DFT results

According to RPA@r2SCAN, NiCoNbSi₂ [#22] (remark: doubtful: it includes the strain energy of another functional's geometry) has a mixing energy relative to NbNi₂Si₂ and NbCo₂Si₂ in the I4/mmm structure of 14.36 meV per atom.